Q: What does r2SCAN meta-GGA give for a Si dangling bond (backed by two Si and one O) with added SH near the interface of HfO2/SiO2 on Si(001) (0.6 Å into the Si from interface 1, the upper (001) face of Si against SiO2) (remark: one site in one model; this method missed its lab check)?
A: The relaxed S-H bond length, charge 0 is 1.344 angstrom, the harmonic S-H stretch frequency at charge 0 is 2644 cm^-1, the anharmonic S-H stretch LVM frequency, charge state 0 is 2538 cm^-1, the harmonic ω(S-D) at charge state 0 is 1899 cm^-1 and the ν_anh(S-D), charge 0 is 1844 cm^-1.

Q: What does r2SCAN meta-GGA give for a Si dangling bond (backed by three C) with added SH near the interface of SiO2 on the polar faces of 4H-SiC (0.8 Å into the 4H-SiC from interface 1, the Si face, (0001), of 4H-SiC against SiO2) (remark: one site in one model; the passivant also bonds to other atoms; this method missed its lab check)?
A: The relaxed S-H bond length, charge 0 is 1.345 angstrom, the harmonic S-H stretch frequency at charge 0 is 2653 cm^-1, the anharmonic S-H stretch LVM frequency, charge state 0 is 2556 cm^-1, the harmonic ω(S-D) at charge state 0 is 1905 cm^-1 and the ν_anh(S-D), charge 0 is 1855 cm^-1.